{"formula": "Al₃Sc(111) bonded to HfO₂(210) (polar orthorhombic hafnia type)", "xc": "r²SCAN+rVV10", "interfacial separation [Å]": 1.87}
{"formula": "K(110) bonded to scheelite-structured SrMoO₄(112)", "xc": "r²SCAN+rVV10", "interfacial separation [Å]": 1.41}
{"formula": "Pd(001) on GeO2(101) (rutile structure)", "xc": "r²SCAN+rVV10", "interfacial separation [Å]": 1.67}
{"formula": "Co(0001) bonded to TaN-terminated ε-Fe2N-structured Ta₂N(1̄21̄1)", "xc": "r²SCAN+rVV10", "interfacial separation [Å]": 2.01}
{"formula": "Ba(110) on BaO(001) (rock salt structure)", "xc": "r²SCAN+rVV10", "interfacial separation [Å]": 2.59}
{"formula": "Fe(110) bonded to rhombohedral trifluoride-structured AlF₃(112̄0)", "xc": "r²SCAN+rVV10", "interfacial separation [Å]": 2.11}
{"formula": "Ir(111) bonded to Ca-terminated orthorhombic perovskite-structured CaSnO₃(010)", "xc": "r²SCAN+rVV10", "interfacial separation [Å]": 2.35}
{"formula": "Cu(111) bonded to zircon-structured ScPO₄(100)", "xc": "r²SCAN+rVV10", "interfacial separation [Å]": 2.08}
{"formula": "Y(0001) on MoN(10−11) (δ-MoN structure)", "xc": "r²SCAN+rVV10", "interfacial separation [Å]": 1.74}
{"formula": "Sc(0001) bonded to ζ-Fe2N-structured W₂C(111)", "xc": "r²SCAN+rVV10", "interfacial separation [Å]": 1.25}
{"formula": "CuZn(110) bonded to X2 oxyorthosilicate-structured Y₂SiO₅(1̄11)", "xc": "r²SCAN+rVV10", "interfacial separation [Å]": 2.04}
{"formula": "Ir(001) bonded to antifluorite-structured Na₂O(111)", "xc": "r²SCAN+rVV10", "interfacial separation [Å]": 2.81}